Ni2Ag2In5Bi (P3m1); r2SCAN; calculated band gap 0.00 eV
Ca2ZrSnS6 (P2_1/c), (001)-plane biaxial strain: -0.8%; r2SCAN; calculated band gap 1.10 eV
Sr4TiCoO8 (Cmmm), P = 12 GPa; SOGGA11; calculated band gap 0.00 eV
Sn2GeS6 (R-3), in the unit cell of Sn2GeSe6; optPBE-vdW; calculated band gap 0.79 eV